Q: What does CHGNet 0.3.0 (machine-learned potential) give for MgZnPbSnS4 [P2/m] (-1.2% uniaxial strain along [010]) (remark: without LO-TO splitting)?
A: The top zone-centre optical mode is 271 1/cm.

Task: estimate the PET-OMAD-S (machine-learned potential) result for CuPdRhTi [Pmmm, orthorhombic] (remark: without LO-TO splitting).
Answer: top zone-centre optical mode 230 1/cm